Calculated properties

bare TiN(100), reaction [C4H9S]* + ZrCp(NMe2)3 → NMe2* + [C4H9S]Zr(C5H5)(NMe2)2 (ZrCp(NMe2)3 = (cyclopentadienyl)tris(dimethylamido)zirconium) at a full inhibitor layer of butanethiol (bound by BuSH → C4H9S* + ½ H2; 5.6 per nm²), 1.78 nm² cell, gas at 10 Pa
functional: transition-state theory on optB88-vdW//r²SCAN+rVV10
remark: not checked against measurements; a structure isn't fully relaxed; from a constrained structure, not a true saddle; the final products' energy is unknown; the reference layer relaxed to a lower form; with estimated vibrations
log10(net TOF / s⁻¹) at 150 °C, without competing reactions: -91.6
log10(net TOF / s⁻¹) at 250 °C, without competing reactions: -75.5
log10(net TOF / s⁻¹) at 350 °C, without competing reactions: -64.5

pristine W(110), reaction Mo(PhEt)2 → C16H19Mo* + H* (by C-H scission; Mo(PhEt)2 = bis(ethylbenzene)molybdenum) at a full inhibitor layer of butanethiol (bound by BuSH → C4H9S* + ½ H2; 6.1 per nm²), less one molecule per cell,, in-plane cell area 1.48 nm², pressure of the gas 10 Pa
functional: transition-state theory on optB88-vdW//r²SCAN+rVV10
remark: not checked against measurements; a structure isn't fully relaxed; an unconfirmed saddle; assumes that the H is carried off; the reference layer relaxed to a lower form; with estimated vibrations
log10(net TOF / s⁻¹) at 150 °C, without competing reactions: -11.1
log10(net TOF / s⁻¹) at 250 °C, without competing reactions: -9.6
log10(net TOF / s⁻¹) at 350 °C, without competing reactions: -8.5

OH-terminated amorphous SiO₂ (4.1 OH nm⁻²), reaction [C2H3O2]* + Ru(acac)3 → acac* + [C2H3O2]Ru(acac)2 (Ru(acac)3 = tris(acetylacetonato)ruthenium) at a full inhibitor layer of acetic acid (bound by AcOH + OH* → C2H3O2* + H2O; 3.4 per nm²), less one molecule per cell,, in-plane cell area 1.45 nm², pressure of the gas 10 Pa
functional: transition-state theory on rev-vdW-DF2//r²SCAN+rVV10
remark: not checked against measurements; crowded by its periodic images; one patch of a glass that a learned potential made; the slab has a lower form; with estimated vibrations
log10(net TOF / s⁻¹) at 150 °C, without competing reactions: -19.7
log10(net TOF / s⁻¹) at 250 °C, without competing reactions: -17.0
log10(net TOF / s⁻¹) at 350 °C, without competing reactions: -15.0

OH-terminated amorphous HfO₂ (6.7 OH nm⁻²), reaction O-H* + MoO2Cl2 → O-MoO2Cl* + HCl at a full inhibitor layer of 3-hexyne (bound by hexyne + H* → C6H11*; 2.5 per nm²), less one molecule per cell,, in-plane cell area 1.19 nm², pressure of the gas 10 Pa
functional: transition-state theory on rev-vdW-DF2//r²SCAN+rVV10
remark: not checked against measurements; from a constrained structure, not a true saddle; one patch of a glass that a learned potential made; with estimated vibrations
log10(net TOF / s⁻¹) at 250 °C, without competing reactions: 4.2
log10(net TOF / s⁻¹) at 400 °C, without competing reactions: 4.1
log10(net TOF / s⁻¹) at 550 °C, without competing reactions: 3.7

pristine Cu(111), reaction HfCp2Me2 → Hf(C5H5)2Me* + Me* (HfCp2Me2 = bis(cyclopentadienyl)dimethylhafnium) at a full inhibitor layer of 3-hexyne (bound by hexyne → C6H9* + ½ H2; 2.7 per nm²), in-plane cell area 1.48 nm², pressure of the gas 10 Pa
functional: transition-state theory on rev-vdW-DF2//r²SCAN+rVV10
remark: not checked against measurements; a product has no bond to the surface, and might desorb; from a constrained structure, not a true saddle; the inhibitors move aside, over an unknown barrier; the product can fall back, so it assumes a further step that takes 1 s; with estimated vibrations
log10(net TOF / s⁻¹) at 150 °C, without competing reactions: -27.6
log10(net TOF / s⁻¹) at 250 °C, without competing reactions: -25.0
log10(net TOF / s⁻¹) at 350 °C, without competing reactions: -23.3